Calculated properties

- substitutional defect Pd_Mo in an unsupported 2H-MoTe₂ sheet one monolayer thick: HSE06 hybrid DFT (remark: r2SCAN+rVV10 and HSE06 give different structures; such sites, shapes and spins missed their lab check) distance from the Pd atom to its nearest neighbour, Te (charge +1) 2.64 Å, Bader charge of the Pd atom (charge +1) -0.30 e
- alpha-GeTe (space group R3m), Pd on Ge's site: r2SCAN+rVV10 (remark: this charge state isn't settled) distance from the Pd atom to its nearest neighbour, Te (charge 0) 2.79 Å, displacement of the Pd atom from the lattice site (charge 0) 0.13 Å, distance from the Pd atom to its nearest neighbour, Te (charge -1) 2.76 Å, displacement of the Pd atom from the lattice site (charge -1) 0.12 Å, distance from the Pd atom to its nearest neighbour, Te (charge -2) 2.79 Å, displacement of the Pd atom from the lattice site (charge -2) 0.11 Å